Simulation summary

* tetragonal ordered Sn0.2Si0.8C (#119): DFT-r2SCAN volume 11 Å³/atom
* YZr2 (R-3m): rSCAN volume 26 Å³/atom
* trigonal MgCd5Se2Te4 (#156): r2SCAN+D4 volume 32 Å³/atom
* B2 RhAl (Pm-3m), -2% uniaxial strain along [110]: vdW-DF-cx volume 13 Å³/atom
* monoclinic Cs2RbK3At6 (#8): DFT-r2SCAN volume 54 Å³/atom
* triclinic Ca2Zn3CdSe4Te2 (#1): MACE-MPA-0+D3(BJ) (machine-learned potential) volume 26 Å³/atom
* rhombohedral Zr2Ti2Ru (#166): DFT-r2SCAN volume 18 Å³/atom
* orthorhombic Zr2NiSi2 (#71): r2SCAN+rVV10 volume 16 Å³/atom